Simulation summary

BaBO3 [P1]
functional: DFT-r2SCAN
ε(0): 8

rhombohedral BaBiISr [R3m, No. 160]
functional: DFT-PBEsol
remark: doubtful
ε(0): 14

tetragonal CsCuK4O2Se [P4/mmm, No. 123], uniaxial strain ε = -0.75% along [001]
functional: DFT-r2SCAN
ε(0): 8

trigonal SSe5Zn6 [P31m, No. 157]
functional: DFT-r2SCAN
ε(0): 9